Simulation summary

α-quartz SiO2, Ge_Si–O_i, charge 0, C1 symmetry, local vibrational mode: the only one, an asymmetric O-O-Si stretch, in a phonon gap | PBEsol at r2SCAN's lattice (remark: its lab check passed, but had no case like this) | harmonic wavenumber: 956 cm-1
silicon (001) (clean, 2x1 reconstruction), band of the Ge-H stretch of GeH bonded to three Si (one mode per cell) at the reacting site after the step SiH4(g) → SiH3* + H* (at neighbouring atoms of two dimers in one row (bare Ge and bare Ge)), 2.4 nm² cell | r2SCAN+rVV10 (remark: the product may have lower forms) | harmonic wavenumber: 2059 cm-1 | anharmonic vibrational frequency in the Morse approximation: 1979 cm-1 | harmonic wavenumber with deuterium substituted for hydrogen: 1466 cm-1
β-Si3N4(0001) with 6.0 NH2 and 6.0 NH per nm², band of the N-H stretch of weakly hydrogen-bonded NH bonded to two Si (one mode per cell) at the reacting site before the step N-H* + SiMe3Cl → N-SiMe2Cl* + CH4, 1.5 nm² cell | DFT (PBEsol) (remark: such values missed their lab check in r2SCAN+rVV10) | harmonic wavenumber: 3162 cm-1
amorphous Al2O3 with 7.2 OH per nm², band of the rock of CH3 bonded to Si (mixed with the antisymmetric Si-C stretch of CH3 bonded to Si; the lower in wavenumber of 2 such; 2 modes per cell) at the reacting site after the step O-H* + SiMe3(NMe2) → O-SiMe3* + HNMe2, 1.1 nm² cell | rev-vdW-DF2 (remark: such values missed their lab check in r2SCAN+rVV10; one small patch, and a learned potential made the glass; the product may have lower forms) | intensity-weighted average harmonic wavenumber: 738 cm-1
monoclinic HfO2 (space group P21/c), Si on Hf's site next to interstitial N, charge -1, at a 4-fold site of O, C1 symmetry, local vibrational mode: the highest of 4, mainly a stretch of O-N | HSE06 at r2SCAN's lattice (remark: its lab check passed, but had no case like this) | harmonic wavenumber: 1045 cm-1
hydroxylated wurtzite ZnO(0001) surface at a bridging OH coverage of 5.6 nm⁻², band of the O-H stretch of OH bonded to three Zn (3 modes per cell) at the reacting site before the step O-H* + MoO2Cl2 → O-MoO2Cl* + HCl, 1.1 nm² cell | DFT (PBEsol) (remark: such values missed their lab check in r2SCAN+rVV10; the slab has an unscreened polarization field) | intensity-weighted average harmonic wavenumber: 3704 cm-1
4H-SiC (space group P63mc), interstitial N next to interstitial O, 4H polytype, charge +1, Cs symmetry, local vibrational mode: the highest of 5 found about its light atoms | HSE06 at r2SCAN's lattice | harmonic wavenumber: 1360 cm-1